compound; space group; case; functional; remark; work function Φ [eV]
Ba₂AgCu intermetallic; R3m; (112̄0) surface, 6.9-Å-thick slab; AM05; -; 1.67
Sc2CoGa; -; (110) film, about 9 Å thick, with Al for the outermost Ga; HSE06; -; 3.77
ScSbSe₃; -; Cd_Sb in a sheet, on 1 of 4 sublattice sites; SOGGA; doubtful; 5.91
SrMgIn₃ intermetallic; I4̄m2; (100) surface, 7.0-Å-thick slab; r²SCAN; -; 3.80
ZrNiCuSi2; I-4m2; (100) surface, 3.7 Å film; SCAN+rVV10; -; 4.02
SrPt₂In₂ intermetallic; C2/m; (110) surface, 12.1-Å-thick slab; PBEsol; -; 4.20
CoPtCu₂ intermetallic; I4/mmm; (100) surface, 3.6-Å-thick slab; PBEsol; -; 5.04
Ca2Pd6Sb; C2/m; (100) surface, 19.0 Å film; r2SCAN-L; -; 3.82
MgTa₄Rh₅ intermetallic; P4/mmm; (101) surface, 11.4-Å-thick slab; r2SCAN+SOC; -; 4.10
CaCo₂Si₂ (calcium cobalt silicide); I4/mmm; (100) surface, 11.5-Å-thick slab; MVS; -; 4.09
YCuP (yttrium copper phosphide); P6̄m2; (112̄0) surface, 7.8-Å-thick slab; r2SCAN+SOC; -; 3.85
Np₂NSb (112̄0) surface; R3̄m; 5.0-Å-thick slab; LDA; -; 3.63